First-principles data

Calculations on the gas-phase reaction GeCl(NH2)3 → Ge(NH2)3 + Cl with r2SCAN-D4//PBE0-D3(BJ) yield a BDE_298 of 403.1 kJ/mol. With CCSD(T)//PBE0-D3(BJ), we obtain for the gas-phase reaction Ru(cod)(CO)3 → Ru(CO)3 + cod (cod: 1,5-cyclooctadiene) (remark: not checked against measurements) a BDE_298 of 255.9 kJ/mol. With ωB97M(2)//PBE0-D3(BJ), we obtain for the gas-phase reaction Ru(tfac)2 → Ru(tfac) + tfac (tfac: trifluoroacetylacetonato) (remark: not checked against measurements; a ground state's spin is unsure) a BDE_298 of 450.5 kJ/mol. Calculations on the gas-phase reaction LuBr3 → LuBr2 + Br with PBE0-D3(BJ) (remark: not checked against measurements) yield a BDE_298 of 435.5 kJ/mol and an entropy change of the reaction at 298 K and 1 bar of 138 J/(mol K). With ωB97M-V//PBE0-D3(BJ) in PySCF, we obtain for the gas-phase reaction Al(SMe)3 → Al(SMe)2 + SMe (remark: not checked against measurements) a BDE_298 of 374.0 kJ/mol. Calculations on the gas-phase reaction Cr(guan)3 → Cr(guan)2 + guan (guan: N,N'-diisopropyl-2-dimethylamidoguanidinato) with ωB97M-V//PBE0-D3(BJ) (remark: not checked against measurements) yield a BDE_298 of 264.0 kJ/mol, a ΔG_r at 298 K and 1 bar of 188 kJ/mol, a ΔG_r at 500 K and 1 bar of 137 kJ/mol and a ΔG_r at 700 K and 1 bar of 88 kJ/mol. With ωB97M(2)//PBE0-D3(BJ), we obtain for the gas-phase reaction Sc(NCO)3 → Sc(NCO)2 + NCO (remark: not checked against measurements) a BDE_298 of 510.2 kJ/mol. Calculations on the gas-phase reaction GeHF3 → GeHF2 + F with ωB97M-V//PBE0-D3(BJ) yield a BDE_298 of 527.3 kJ/mol, a ΔG_r at 298 K and 1 bar of 482 kJ/mol, a ΔG_r at 500 K and 1 bar of 451 kJ/mol and a ΔG_r at 700 K and 1 bar of 421 kJ/mol.